r2SCAN+rVV10 gives the reaction Se-Se + HBr → Se-Br + H-Se of one molecule with one Se-Se bond in non-crystalline GeSe2 (at one 2.35 Å bond picked as typical, with the attacked Se bonded to 1 Se and 1 Ge, and the leaving Se to 1 Se and 1 Ge at an angle of 91° to the bond, with the molecule beside it, before it reacts) (remark: a learned potential made the glass) a distance from the attacked Se to the leaving Se of 2.35 Å, a distance from the attacked Se to the molecule's Br of 5.10 Å, a distance from the molecule's Br to the transferred H of 1.47 Å and a distance from the leaving Se to the transferred H of 3.44 Å.

r2SCAN+rVV10 gives the reaction Se-Se + H2 → Se-H + H-Se of one molecule with one Se-Se bond in non-crystalline As2Se3 (at one 2.37 Å bond picked as typical, with the attacked Se bonded to 1 Se and 1 As, and the leaving Se to 1 Se and 1 As at an angle of 101° to the bond, with the molecule beside it, before it reacts) (remark: a learned potential made the glass) a distance from the attacked Se to the leaving Se of 2.32 Å, a distance from the attacked Se to the molecule's attacking H of 3.82 Å, a distance from the molecule's attacking H to the transferred H of 0.75 Å and a distance from the leaving Se to the transferred H of 2.94 Å.